{"compound": "the gas-phase abstraction SiH2Cl2 + H → SiHCl2 + H2", "method": "CCSD(T)//ωB97X-D3(BJ)", "remark": "the same calculation in ωB97M-V missed its lab check on activation energies", "enthalpy of the doublet transition state relative to the separated reactants at 298 K [kJ mol⁻¹]": 16.1}
{"compound": "the gas-phase reaction Si(CH3)3(NHSi(CH3)3) + cyclo[OSiH2OSiH2] → Si(CH3)3(NHSiH2OSiH2OSi(CH3)3)", "system": "second reactant: a molecular model of a siloxane ring of two Si; surface modeled: silica", "method": "PBE0-D3(BJ)//ωB97X-D3(BJ)", "remark": "not checked against measurements", "activation enthalpy at 298 K relative to the separated reactants on the singlet surface [kJ mol⁻¹]": 36.4}
{"compound": "gas-phase silylation reaction ScCl₃ + SiH₄ → Sc(SiH₃)Cl₂ + HCl", "method": "r²SCAN-D4//ωB97X-D3(BJ)", "remark": "not checked against measurements; the saddle lies below the separated products", "activation enthalpy at 298 K relative to the separated reactants on the singlet surface [kJ mol⁻¹]": 144.3}
{"compound": "exchange reaction MoF₆(g) + SiH₂Cl₂(g) → MoHF₅(g) + SiHCl₂F(g)", "method": "PBE0-D3(BJ)//ωB97X-D3(BJ)", "remark": "not checked against measurements", "activation enthalpy at 298 K relative to the separated reactants on the singlet surface [kJ mol⁻¹]": 79.5}
{"compound": "the gas-phase protolysis HfF4 + HCl → HfClF3 + HF", "method": "PW6B95-D3(BJ)//ωB97X-D3(BJ)", "remark": "the same calculation in ωB97M-V missed its lab check on activation energies; the saddle lies below the separated products", "activation enthalpy at 298 K relative to the separated reactants on the singlet surface [kJ mol⁻¹]": 12.1}
{"compound": "exchange reaction SiH₂Cl₂(g) + AlI₃(g) → SiH₂ClI(g) + AlClI₂(g)", "method": "CCSD(T)//ωB97X-D3(BJ)", "remark": "not checked against measurements; its basis overbinds saddles with such heavy atoms, so the barrier is probably too low", "activation enthalpy at 298 K relative to the separated reactants on the singlet surface [kJ mol⁻¹]": 47.9}
{"compound": "the gas-phase reaction Te(OMe)2 → TeH(OMe) + HCHO", "method": "r²SCAN-D4//PBE0-D3(BJ)", "remark": "not checked against measurements", "enthalpy of activation at 298 K (one step) [kJ mol⁻¹]": 157.8}
{"compound": "gas-phase reaction Al(tBu)Cl2 → AlHCl2 + Me2C=CH2", "method": "ωB97M(2)//PBE0-D3(BJ)", "remark": "the same calculation in ωB97M-V missed its lab check", "enthalpy of activation at 298 K (one step) [kJ mol⁻¹]": 156.3}
{"compound": "the gas-phase reaction HfCp2Cl2 + HF → HfCpFCl2 + CpH", "method": "ωB97M(2)//PBE0-D3(BJ)", "remark": "not checked against measurements; the barrier from the reactants' complex may be much higher", "single-step enthalpy of the transition state relative to separated reactants at 298 K [kJ mol⁻¹]": 96.9}
{"compound": "gas-phase reaction Ga(iPr)3 + NH3 → Ga(iPr)2(NH2) + C3H8", "method": "ωB97M-V//PBE0-D3(BJ)", "remark": "not checked against measurements; the barrier from the reactants' complex may be much higher", "single-step enthalpy of the transition state relative to separated reactants at 298 K [kJ mol⁻¹]": 61.1, "Gibbs free energy of activation at 298 K and 1 bar (one step, relative to separated reactants) [kJ mol⁻¹]": 107, "Gibbs free energy of activation at 500 K and 1 bar (one step, relative to separated reactants) [kJ mol⁻¹]": 138, "Gibbs free energy of activation at 700 K and 1 bar (one step, relative to separated reactants) [kJ mol⁻¹]": 168}
{"compound": "gas-phase reaction cyclo[C(CH2CH3)CH2CH2CH2CH] → cyclo[C(CH2CH3)CHCH2CHCH] + H2", "method": "RPBE//PBE0-D3(BJ)", "remark": "the same calculation in ωB97M-V missed its lab check on main-group barriers", "activation enthalpy at 298 K (one step) [kJ mol⁻¹]": 217.1}
{"compound": "gas-phase reaction SiCl(CH3)3 + SiH(OSiH3)3 → Si(CH3)3(Si(OSiH3)3) + HCl", "system": "second reactant: a molecular model of a hydride; surface modeled: silica", "method": "PBE0-D3(BJ)//ωB97X-D3(BJ)", "remark": "not checked against measurements", "activation enthalpy at 298 K relative to the separated reactants on the singlet surface [kJ mol⁻¹]": 207.4}
{"compound": "gas-phase reaction Zn(OtBu)2 + NH3 → Zn(NH2)(OtBu) + tBuOH", "method": "ωB97M-V//PBE0-D3(BJ)", "remark": "not checked against measurements; the saddle lies below the separated products; the reactants first form a complex; the barrier from the reactants' complex may be much higher", "single-step enthalpy of the transition state relative to separated reactants at 298 K [kJ mol⁻¹]": -4.4, "Gibbs free energy of activation at 298 K and 1 bar (one step, relative to separated reactants) [kJ mol⁻¹]": 43, "Gibbs free energy of activation at 500 K and 1 bar (one step, relative to separated reactants) [kJ mol⁻¹]": 76, "Gibbs free energy of activation at 700 K and 1 bar (one step, relative to separated reactants) [kJ mol⁻¹]": 108}
{"compound": "gas-phase reaction ScCp3 + H2O → ScCp2(OH) + CpH", "method": "ωB97M-V//PBE0-D3(BJ)", "remark": "not checked against measurements; the reactants first form a complex; the barrier from the reactants' complex may be much higher", "single-step enthalpy of the transition state relative to separated reactants at 298 K [kJ mol⁻¹]": -17.8, "Gibbs free energy of activation at 298 K and 1 bar (one step, relative to separated reactants) [kJ mol⁻¹]": 25, "Gibbs free energy of activation at 500 K and 1 bar (one step, relative to separated reactants) [kJ mol⁻¹]": 54, "Gibbs free energy of activation at 700 K and 1 bar (one step, relative to separated reactants) [kJ mol⁻¹]": 84}
{"compound": "gas-phase reaction Al(CH2CHCH2)I2 → AlHI2 + CH2CCH2", "method": "r²SCAN+rVV10//PBE0-D3(BJ)", "remark": "the same calculation in ωB97M-V missed its lab check on main-group barriers; the saddle lies below the separated products", "activation enthalpy at 298 K (one step) [kJ mol⁻¹]": 170.2}
{"compound": "gas-phase reaction Al(CH3)3 + HOSiH2OSiH2OH → Al(OSiH2OSiH2OH)(CH3)2 + CH4", "system": "path: proton relay through the neighboring OH; second reactant: a molecular model of a pair of neighbouring silanols; surface modeled: silica", "method": "PW6B95-D3(BJ)//ωB97X-D3(BJ)", "remark": "not checked against measurements; the direct proton transfer may be lower", "activation enthalpy at 298 K relative to the separated reactants on the singlet surface [kJ mol⁻¹]": -34.8}